First-principles data

When ordered Mg0.5Hg0.5Se0.25Te0.75 (space group P3m1) (fixed Cd2Hg2SeTe3 cell) is calculated with r2SCAN meta-GGA, the mean distance to the nearest neighbour is 2.777 Å and the mean distance from the Mg site to its 4 nearest neighbours is 2.812 Å.
When CdNSe2S (space group P-1) is calculated with vdW-DF-cx (remark: doubtful: it includes the strain energy of another functional's geometry), the formation energy is 0.1 eV/atom.